[DFT-HSE06] Al₇BN₈ in No. 8, platinum at the aluminum position, alloy with ordered site occupancy, 4b crystallographic site with 4 adjacent nitrogen atoms, 1.90 Å away on average: nearest-neighbour distance dNN of Pt (neighbour: N), charge +3 = 2.04 Å, Δr(Pt) from the lattice site, q = +3 = 0.36 Å, nearest-neighbour distance dNN of Pt (neighbour: N), charge +1 = 2.06 Å, Δr(Pt) from the lattice site, q = +1 = 0.48 Å, nearest-neighbour distance dNN of Pt (neighbour: N), charge 0 = 2.07 Å, Δr(Pt) from the lattice site, q = 0 = 0.53 Å
[DD-RSH-CAM] c-BN, platinum at the boron position: nearest-neighbour distance dNN of Pt (neighbour: N), charge -3 = 1.95 Å, Δr(Pt) from the lattice site, q = -3 = 0.02 Å